Computed values

## reaction Ir(acac)(CO)2* + O* → Ir(acac)(CO)* + CO2* on Ir(111) precovered with 7.4 O per nm², 1.61 nm² cell, acac: acetylacetonate
rev-vdW-DF2 results
remark: this method missed its lab check on clean surfaces' barriers; the barrier may be too low, as DFT didn't follow the whole path
transition-state energy relative to the separately adsorbed reactants: 1.72 eV

## vapor-phase ligand metathesis of WH3Br2 with BH3 giving WH4Br and BH2Br
collision-limit rate theory on ωB97M-V//ωB97X-D3(BJ) results
remark: not checked against measurements; no saddle was found, and the real rate may be far lower; one step's saddle wasn't found in DFT; the pair may be trapped as a complex; strong spin-orbit coupling is left out
log10 k∞ at 100 °C (upper limit, k∞ in cm³ molecule⁻¹ s⁻¹): -17.8
log10 k∞ at 200 °C (upper limit, k∞ in cm³ molecule⁻¹ s⁻¹): -15.8
log10 k∞ at 300 °C (upper limit, k∞ in cm³ molecule⁻¹ s⁻¹): -14.4
log10 k∞ at 400 °C (upper limit, k∞ in cm³ molecule⁻¹ s⁻¹): -13.5

## bare TiN(100), surface Ti atom (bonded to 5 N, and to Cl of the adsorbate; 0.1 Å above the adsorbate-free surface's top heavy atom; one of 2 alike) beside the adsorbed product of the step TiCl3* → TiCl2* + Cl* (earlier: TiCl4 dissociates at its bond to Cl), coverage 0.86 per nm²
PBEsol ΔSCF on r2SCAN+rVV10 geometries results
remark: its lab check passed, but had no case like this; its calibration, in a metal, may not carry over; the product may have lower forms
BE(Ti 2p3/2) relative to the Fermi edge with single-line experimental calibration: 455.24 eV

## interstitial H in amorphous In-Zn-O with an In/Zn atomic ratio of 1/2, 156-atom sample no. 3
HISS + transition-state theory with r2SCAN prefactors results
remark: a learned potential made the glass; the activation energy is too high, to judge by measurements
log10 of the defect diffusion coefficient in cm²/s for charge state +1 at 100 °C: -18.0
log10 of the defect diffusion coefficient in cm²/s for charge state +1 at 200 °C: -14.4
log10 of the defect diffusion coefficient in cm²/s for charge state +1 at 300 °C: -12.0
log10 of the defect diffusion coefficient in cm²/s for charge state +1 at 400 °C: -10.3

## w-AlN with 12.5% of the cation sites occupied by Mg and 12.5% by Hf (dopants in fully substituted c-axis columns), stress-free, Al36Mg6Hf6N48 cell, lowest unconstrained path found for polarization reversal in 48 formula units
r²SCAN results
remark: not checked against measurements
switching barrier Eb: 72.1 meV per formula unit

## gas-phase ion-pair formation e⁻ + MoCpH(CO) → MoCp(CO)⁺ + H⁻ + e⁻
CCSD(T)//ωB97X-D3(BJ) results
remark: not checked against measurements; some of this molecule's thresholds have a large triples correction
thermodynamic threshold (T = 0 K): 8.56 eV

## an α-In2Se3-type monolayer of In2S3, at +4% biaxial strain, in a form with sixfold metals and the middle anion off-centre, on the polar form's lattice
GGA-PBEsol results
remark: not checked against measurements
energy relative to the polar phase: 81.47 meV per 5-atom cell

## amorphous indium-gallium oxide (1:1 In:Ga), O atom (bonded to 1 In and 2 Ga; 3.70 Å from the defect) at an O vacancy holding one H (charge -1; as H on metal; the missing O was bonded to 4 In; nearest metals In at 2.0 Å, In at 2.1 Å, In at 2.3 Å, In at 2.4 Å and In at 3.8 Å)
r²SCAN results
remark: not checked against measurements; a learned potential made the glass; it may ionize in a larger cell; metals trap two of the electrons, and in HSE06 such forms are almost never as stable as charge +1; without the cell's charged background, about 0.2 eV higher per unit of positive charge; with the core hole its sign may differ
initial-state O 1s core-level binding energy shift relative to the O average in the defect-free film: 0.27 eV
initial-state chemical shift of the O 1s XPS binding energy from the same atom's defect-free value: -0.12 eV

## the reaction SiH2Cl2* → SiH2Cl* + Cl* on Si-terminated CoSi2(111) precovered with 1.3 iPr-amd per nm², 1.49 nm² cell, iPr-amd: N,N'-diisopropylacetamidinate
rev-vdW-DF2 results
remark: not checked against measurements
surface reaction energy ΔE, each adsorbate in its own cell: -0.91 eV

## (0001)-oriented β-Si3N4 capped with F and NH at respective areal densities of 6.0 and 6.0 per nm², etch step (*N)2SiF2 + CHF3(g) → (*N)SiF3 + *N(CHF2) (CHF3 breaking the Si-N back bond; once the site has reacted with 1 HF; the site also has a dative bond to *NH2), 1.50 nm² cell
HSE06-D3(BJ)//r2SCAN+rVV10 results
remark: not checked against measurements; other bonds change too
ΔEr for the best of the sites examined (separated reactants to product): 0.30 eV

## the reaction MoI4* + Si* → MoI3* + SiI* on Mo(110) precovered with 10.7 Si per nm², 1.12 nm² cell
RPBE//rev-vdW-DF2 results
remark: an adsorbed state may be short-lived; a lower path, on which other bonds change too, may exist
transition-state energy relative to the separately adsorbed reactants: 0.64 eV

## Ga2O3 in the amorphous state, Ga atom (bonded to 4 O; 3.97 Å from the defect) at an O vacancy holding one H (charge +1; as H on metal; the missing O was bonded to 3 Ga; nearest metals Ga at 1.8 Å, Ga at 2.2 Å, Ga at 2.3 Å, Ga at 3.1 Å and Ga at 3.6 Å)
r²SCAN results
remark: such values missed their lab check; a learned potential made the glass
C_Q (e²qQ/h) of ⁷¹Ga: 22.3 MHz
EFG asymmetry parameter η: 0.85

## reaction H2O* + O* → 2 OH* on Al/Cu-terminated θ-CuAl2(101)
rev-vdW-DF2 results
remark: this method missed its lab check
transition-state energy relative to the separately adsorbed reactants: 0.13 eV

## clean Co(0001) surface, surface Co atom (bonded to 9 Co, and to W of the adsorbate; level with the adsorbate-free surface's top heavy atom) beside the adsorbed product of the step WF5* → WF4* + F* (earlier: WF6 dissociates at its bond to F), coverage 1.19 per nm²
PBEsol ΔSCF on r2SCAN+rVV10 geometries results
remark: its lab check passed, but had no case like this; the product may have lower forms; about the mean of a spin-split line
Co 2p3/2 binding energy shift relative to the substrate peak: 0.40 eV

## tetragonal WSi2 (space group I4/mmm), Cl trapped at a vacancy of Si, Cl next to 5 W and 5 Si
r²SCAN results
remark: not checked against measurements
Eb of interstitial Cl to the vacancy (no ZPE, Eb > 0 for attraction): 6.66 eV
binding energy Eb between the vacancy and the Cl interstitial (zero-point vibrations included, positive if binding is favourable): 6.69 eV

## gaseous TaCl3I2
ωB97X-D3(BJ) results
dipole moment: 0.59 D

## monoclinic HfO2 (space group P21/c), Mg on Hf's site next to Ta on Hf's site, charge 0, spin 1/2, about C1 symmetry, nucleus: O with 2 Hf at 1.99 to 2.06 Å and 1 Mg at 2.01 Å, 2.77 Å from the atom with the most spin
r2SCAN on HSE06 geometries results
remark: this charge is never the stable one; in a test radical the isotropic part was over 25% off the all-electron value
isotropic part of the ¹⁷O hyperfine tensor: -8.30 MHz
A_dip(¹⁷O) (A∥ = A_iso + 2A_dip): -7.00 MHz

## Cl transfer to the surface (SiH3Cl* → SiH3* + Cl*) on the Si-terminated NiSi2(111) slab with a preadsorbed Ni layer of 15.6 atoms nm⁻², 1.15 nm² cell
rev-vdW-DF2 results
remark: this method missed its lab check on clean surfaces' barriers; it binds differently on the clean surface
change in transition-state energy from the clean surface, with both energies relative to the gas: -1.73 eV

## reaction SiH2I2* → SiHI2* + H* on Co/Si-terminated CoSi(100) precovered with 1.9 (EtCp) per nm², 1.56 nm² cell
optB88-vdW//rev-vdW-DF2 results
remark: not checked against measurements; it may split as it lands
surface reaction energy ΔE, each adsorbate in its own cell: -0.07 eV

## Si0.5Ge0.5(100)-(2×1), with one H on each dimer atom, then modified (H replaced by Cl: 4.9 per nm²), recoil ejection of SiCl from the surface, kick along the outward normal to the group SiCl as a whole, which has 3 Si-Ge bonds to the surface and whose Si lies 2.03 Å below the highest atom, 1.22 nm² cell at 0 K
PBEsol on r2SCAN geometries results
remark: not checked against measurements
single-point removal energy of neutral SiCl with no geometry optimization: 5.72 eV

## the reaction Hf(NH)I4* + H* → Hf(NH)I3* + HI* on Hf/N-terminated HfN(100)
rev-vdW-DF2 results
remark: this method missed its lab check; a much lower path may exist; the path's real top is probably higher; only an estimate, as no saddle converged; a reactant or product has no intact minimum
transition-state energy relative to the separately adsorbed reactants: 2.14 eV

## TiO2:In,W (rutile, 2 In_Ti + 1 W_Ti in 16 f.u.), lowest arrangement found, stress-free, space group P1
r2SCAN+rVV10 results
remark: not checked against measurements; the rutile cell can't hold a distortion that may lower it
effective coordination number (ECoN) of In: 6
largest deviation of In from its ideal lattice site: 0.06 Å
mean bond distance around W: 1.907 Å
length of the shortest bond to any tungsten atom: 1.851 Å
effective coordination number (ECoN) of W: 5.8
largest deviation of W from its ideal lattice site: 0.10 Å

## H transfer to the surface (SiH4* → SiH3* + H*) on the Si-terminated Mo3Si(110) slab with a preadsorbed F layer of 17.7 atoms nm⁻², 1.35 nm² cell
rev-vdW-DF2 results
remark: this method missed its lab check on clean surfaces' barriers; the surface itself rearranges; it may split as it lands; the barrier may be too high, as the path starts above the reactants' lowest state; the layer rearranges into a higher form than its reference, and a lower one may exist
barrier height from the adsorbed reactant to the transition state: 2.28 eV

## a single In adatom on bare NiSi(010), in the setting Pnma, whose b is the shortest axis
transition-state theory on r2SCAN+rVV10 results
remark: this method missed its lab check on barriers; probably depends on the cell's size; the thin slab distorts; the surface is metastable, as it has a lower form
hop frequency per pathway in the second easiest direction at 25 °C: 0.30 s⁻¹
hop frequency per pathway in the second easiest direction at 100 °C: 140 s⁻¹
hop frequency per pathway in the second easiest direction at 250 °C: 150000 s⁻¹
hop frequency per pathway in the second easiest direction at 400 °C: 7.1e+06 s⁻¹

## two-step thermal ALD of Ru on Ru(10-11), with a ruthenocene dose followed by a H2O dose, doses: 10 Pa for 2 s then 100 Pa for 10 s, with 5 s purges
a mean-field microkinetic model on r2SCAN+rVV10//rev-vdW-DF2 (worse than guessing on published processes) results
remark: this model missed its lab check; the model has no sink for the precursor's carbon, so any that stays limits growth
lower limit of the ALD temperature window (scanned from 50 to 400 °C): 325 °C

## pristine MgO (100) facet, C atom (bonded to H, O and 2 C; one of 4 alike) of intact adsorbed Ti(OiPr)4, coverage 0.57 per nm²
HSE06 ΔSCF on r2SCAN+rVV10 geometries results
remark: its lab check passed, but had no case like this
binding energy Eb of the carbon 1s level with respect to the vacuum level of the surface without adsorbates (calibrated to one measured line): 290.83 eV

## SiH3CH3 on Si-terminated C54 TiSi2(111) with a preadsorbed iodine density of 5.9 × 10¹⁴ atoms/cm², 1.36 nm² cell
r2SCAN+rVV10//rev-vdW-DF2 results
remark: the same calculation in rev-vdW-DF2 missed its lab check on clean surfaces; the layer has a lower arrangement that the search missed; it binds differently on the clean surface
shift in adsorption energy vs. the clean surface (positive if weaker): 0.17 eV

## a free-standing (001) film of 6 cation layers cut from antipolar orthorhombic (Pbca) Hf0.5Zr0.5O2, indexed on a 10.0 × 5.2 × 5.1 Å cell, Hf and Zr in alternate planes, bare, doped with 2 Y for Hf and 1 O vacancy per 53 Å² cell, dopants in the middle layers
r2SCAN+rVV10 results
remark: not checked against measurements
mean doping-induced bond-vector change in cation layer 1 from the surface, averaged over both faces: 0.22 Å
mean doping-induced bond-vector change in cation layer 2 from the surface, averaged over both faces: 0.20 Å
mean doping-induced bond-vector change in cation layer 3 from the surface, averaged over both faces: 0.28 Å

## 3C-SiC crystal (F-43m) with 3.0×10²¹ titanium atoms per cubic centimeter incorporated on 6.25% of its carbon sites, periodic array of neutral dopants, at the undoped r2SCAN lattice, site symmetry 3m, no spin-orbit coupling
LAK on r2SCAN geometries results
remark: not checked against measurements
free carriers per dopant in the host bands: 0.00

## V adatom on a free-standing GaSe monolayer containing a single top-layer Se vacancy
HSE06+rVV10 on r2SCAN+rVV10 geometries results
remark: the same calculation in r2SCAN+rVV10 missed its lab check
−ΔE_ads at the most stable site, relative to the free atom: 3.82 eV
energy at the penetration transition state, referenced to the free atom: -1.01 eV
relative energy of the deepest site (zero: adatom on pristine sheet): -2.89 eV
relative energy of the pass-through transition state (zero: adatom on pristine sheet): -0.08 eV

## monoclinic ZrO2 (space group P2_1/c), Ta-on-Zr substitution adjacent to a Cl-on-O substitution, charge +1, spin 1/2, on the O site with 3 Zr at a mean 2.09 Å, about C1 symmetry, nucleus: Zr with 7 O at 2.04 to 2.32 Å, 4.0 Å from the atom with the most spin
PBEsol on HSE06 geometries results
Voronoi spin population of the atom: 0.035 electrons

## substitutional F at the O site in a-InGaZnO with In:Ga:Zn = 1:1:4, at an O site originally bonded to Ga at 1.82 Å, Zn at 1.90 Å, Zn at 1.94 Å
HSE06 (relaxed in HSE06) results
remark: a learned potential made the glass; not checked against measurements; one site in one model
Fermi level, counted upwards from the conduction band minimum, at which the ion takes two electrons and parts into a neutral O vacancy and a distant ion (charge +1): 0.53 eV